Calculated properties

Calculations on the Pd5B(021) surface in P21/c, No. 14 with DFT-r2SCAN yield a WF of 4.6 eV.
With DFT-r2SCAN, we obtain for Chevrel-phase TlMo6Se8 a crystal density of 7.02 g/cm3, an E_hull (compound itself excluded from the hull) of 44 meV/atom, an atomization energy per atom of 4.34 eV per atom and a density of states at the Fermi level of 0.59 per eV per atom.
Calculations on Sr3PbCl8 in I4/mmm with DFT-r2SCAN yield a ΔHf of -2.5 eV per atom.
With r2SCAN+rVV10, we obtain for Sc4AsTe3 in Cmmm, No. 65 an elongation ratio of the Wulff shape of 1.07, a flatness of the Wulff construction of 1.02, a Wulff area fraction of the main facet family of 68 %, a mean surface energy of the equilibrium morphology of 0.60 J/m² and a formation energy of a 5 nm nanoparticle of -1.282 eV per atom.
Calculations on the LaC2IO6(22-1) surface in C2/c, No. 15 with r2SCAN+rVV10 yield an E_vac − E_VBM of 6.3 eV.
With DFT-r2SCAN, we obtain for AgCuCdGeSe4 in I-4, No. 82 an atomic volume of 25 A^3/atom.
With DFT-r2SCAN, we obtain for WRh7 in C2/m, No. 12 a magnetization M of 0.0 Bohr magnetons per atom.
With r2SCAN+D4, we obtain for Ta2Te in P4/nmm a crystal density of 12.44 g/cm3, an E_hull (compound itself excluded from the hull) of 11 meV/atom and a density of states at the Fermi level of 0.83 per eV per atom.